First-principles data

1. In4S2SeTe3 (Imm2): DFT (PBEsol) volume per atom 25.7 Å^3/atom